Computed values

r2SCAN+rVV10 run on α-cristobalite SiO₂(101) slab bearing 4.9 single silanols (≡Si-OH) per square nanometer of surface, band of the bend of OH bonded to Si (the 2nd highest in wavenumber of 4 such; one mode per cell) at the reacting site after the step O-Ru(C5H5)* + HCOOH → O-Ru(O2CH)* + CpH (earlier: RuCp2 binds at O-H and loses Cp as CpH), cell area 1.6 nm² (remark: the product may have lower forms) finished: share of the named motion in the band = 66 %